Calculated properties

hexagonal lutetium(III) oxide / PBEsol / theoretical E$_{g}$ (direct) 3.720 eV [experiment: Lu2O3 (Ia-3): band gap 5.5 eV]